Simulation summary

Formula & Case & Method & Remark & Result \\
\hline
a-Nb2O5 & reaction Nb-O + H2 → Nb-H + H-O of one molecule with one Nb-O bond, after reaction at a typical 2 Å bond between the Nb under attack (6 O neighbors) and the leaving O (2 Nb neighbors, bond angle 163°) & r2SCAN+rVV10 & a learned potential made the glass; other bonds change too; reducing the cations instead may be far more favourable; the attacked bond doesn't fully break & distance of the departing oxygen atom from the attacked niobium atom 2.23 Å; r(Nb_attacked–H_mol) for the molecule's attacking atom 1.90 Å; attacking hydrogen–transferred hydrogen separation 3.33 Å; distance between the leaving O and the transferred H 0.98 Å \\
β-Si3N4(0001) (NH2: 6.0/nm², NH: 6.0/nm²) & reaction N-H* + N-Mg(C5H5)* → (N)2Mg* + CpH (later ligand exchange; following N-H* + MgCp2 → N-Mg(C5H5)* + CpH; the grafted Mg is bonded to one N and two NH2 of the surface), 1.50 nm² supercell & r2SCAN+rVV10 & - & zero-point energy correction to the activation energy -0.11 eV; change in zero-point energy on reaction to the separated products -0.06 eV \\